First-principles data

r2SCAN+rVV10//rev-vdW-DF2 predicts that Ir(acac)3 adsorbed on Ir(211) precovered with 5.5 CO per nm² (1.82 nm² cell, acac: acetylacetonate) (remark: the same calculation in rev-vdW-DF2 missed its lab check on clean surfaces) has an E_ad (negative = bound) of -2.79 eV and a change in adsorption energy relative to the clean surface (positive = weaker binding) of 1.20 eV. rev-vdW-DF2 predicts that CH3Br adsorbed on Si-terminated Mo5Si3(110) (remark: this method missed its lab check) has an E_ad (negative = bound) of -0.61 eV and a formation energy E_f with respect to gaseous CH4, HBr and H2 of 0.15 eV. RPBE//rev-vdW-DF2 gives atomic fluorine adsorbed on the Si-terminated (10-12) surface of NbSi2 with 5.2 preadsorbed chlorine atoms per nm² (supercell area of 1.53 nm²) (remark: the same calculation in rev-vdW-DF2 missed its lab check on clean surfaces) an E_ad (negative = bound) of -4.87 eV and a change in adsorption energy relative to the clean surface (positive = weaker binding) of -0.23 eV. HSE06-D3//r2SCAN+rVV10 predicts that CO2 adsorbed on fluorinated bixbyite In2O3(111), with 3.4 bridging F per nm² (coverage 0.56 per nm², intact) (remark: not checked against measurements; a bond of the surface opens) has an energy of adsorption, negative when adsorption is favorable of -0.51 eV. RPBE//rev-vdW-DF2 gives Hf(N(CH3)2)4 adsorbed on Si-terminated HfSi(210) (axes b < c < a) (remark: the same calculation in rev-vdW-DF2 missed its lab check) an E_ad (negative = bound) of 0.20 eV and a formation energy relative to Hf(s), CH4(g), NH3(g) and H2(g) of 7.73 eV. rev-vdW-DF2 predicts that Al(Me-amd)(CH3)2 adsorbed on Al/Cu-terminated η2-CuAl(001) (axes b < c < a) (Me-amd: N,N'-dimethylacetamidinate) (remark: this method missed its lab check) has an E_ad (negative = bound) of -1.91 eV and a formation energy relative to Al(s), CH4(g), NH3(g) and H2(g) of 2.68 eV. r2SCAN+rVV10 predicts that MgCp2 adsorbed on aminated monoclinic HfO2(001), with 3.8 bridging NH2 and 3.8 bridging OH per nm² (associative (non-dissociative) adsorption at 0.95 nm⁻²) (remark: not checked against measurements; partly dissociated, with a bond stretched by over 18%; the surface is metastable, as it has a lower form) has an energy of adsorption, negative when adsorption is favorable of -1.04 eV. RPBE//rev-vdW-DF2 predicts that Mo((CH3)3CN)2(N(CH3)2)2 adsorbed on Mo(110) precovered with 9.1 CO per nm² (supercell area of 1.75 nm²) (remark: the same calculation in rev-vdW-DF2 missed its lab check on clean surfaces) has an E_ad (negative = bound) of 1.94 eV.